Calculated properties

According to r2SCAN + one-dimensional multiphonon theory with HSE06 coupling, interstitial Mn in diamond cubic Si (Fd-3m) (net spin 4 μB at charge +1 and 3 μB at charge 0) (remark: from an extrapolated curve; other routes probably dominate; such values missed their lab check badly, and real capture can be far faster) has a hole capture cross-section σ_p at 300 K via direct multiphonon emission, defect charge q = 0 before capture of 6.9e-21 cm².

At the HSE06 on r2SCAN geometries level, the F-43m phase of GaAs with Bi-for-As substitution at 6.25% of the As positions (doping level 1.4×10²¹ cm⁻³) (non-SOC calculation, ordered array of neutral impurities, host at its undoped r2SCAN lattice constants) (remark: not checked against measurements) shows a VBM shift upon doping, with host-core alignment of 0.151 eV, a valence-band-edge spectral weight after doping of 92 %, a projection of the VBM state onto Bi of 11 %, a change in CBM energy due to doping, with the host atom cores as reference of 0.041 eV, an unfolded spectral weight of the conduction band minimum of 93 % and a proportion of the CBM wavefunction residing on Bi of 1.9 %.

At the r2SCAN+rVV10 level, a substrate-free GeO2 film (tetragonal rutile, P42/mnm) with (101) orientation and 6 layers of cations (without adsorbed species) (remark: the same calculation in HSE06 missed its lab check; the k-mesh can miss a band edge) shows a bulk-referenced ionization potential (average of the two surfaces) of 7.75 eV.

At the r2SCAN-D4/SMD//B3LYP-D4 with 12 explicit outer waters level, the binding of F⁻ to [TeF5(H2O)]⁻ in water to give [TeF6]²⁻ and H2O (remark: the same calculation in ωB97M-V/SMD missed its lab check; the method's mean absolute error on like measurements is 1.9 log units) shows a log10 K_assoc at T = 25 °C of -4.6.